First-principles data

At the DFT-r2SCAN level, Sm2CN2O2 in P-3m1 shows a net magnetic moment of 1.4 μB per atom.
At the DFT-r2SCAN level, Mn3P(110) surface in I-4 (slab thickness = 12.4 Å) shows a net magnetic moment of 2.5 μB per atom.
At the DFT-PBEsol level, TiTaVNbO8 in Pmm2 shows a net magnetic moment of 0.2 μB per atom.
At the HISS level, CoPt2Ni3(010) surface in Cm (slab thickness = 3.9 Å) (remark: doubtful: the run may have ended in a false, metastable or unconverged electronic or spin state) shows a net magnetic moment of 1.1 μB per atom.
At the DFT-PBEsol level, VO2(100) surface in P-1 (slab thickness = 9.2 Å) shows a net magnetic moment of 0.3 μB per atom.
According to DFT-PBEsol, LaMnTiGe2(100) surface in I-4m2 (slab thickness = 8.1 Å) (remark: doubtful) has a net magnetic moment of 0.3 μB per atom.
At the DFT-r2SCAN level, CeNiBi in F-43m shows a net magnetic moment of 0.3 μB per atom.
At the DFT-PBEsol level, Co5CuAl6(010) surface in Cmmm (slab thickness = 6.1 Å) shows a net magnetic moment of 0.0 μB per atom.
According to DFT-r2SCAN, Fe8Ir in C2/m has a net magnetic moment of 2.4 μB per atom.
According to PBEsol+SOC, the (001) surface of CoPd2 in Immm (12.1 Å film) has a net magnetic moment of 0.9 μB per atom.
At the DFT-PBEsol level, a (010) film of MnIr5 (about 11 Å thick, with Co for the outermost Ir) shows a net magnetic moment of 0.8 μB per atom.
At the DFT-HSE06 level, a (10-10)-oriented film of Fe2Ge (thickness of about 11 Å, with substitution of the outermost Fe by Pt) shows a net magnetic moment of 1.5 μB per atom.
At the N12 level, Nb2Fe in I4/mmm shows a net magnetic moment of 0.3 μB per atom.
At the LDA+U level, an atomically thin sheet of Mn2NiO8 in P-3 (3 ML) shows a net magnetic moment of 0.2 μB per atom.
According to WC, CrZrTaC3 in Imm2 has a net magnetic moment of 0.4 μB per atom.
According to DFT-PBEsol, Pd2PtNi5 in Cmmm has a net magnetic moment of 0.5 μB per atom.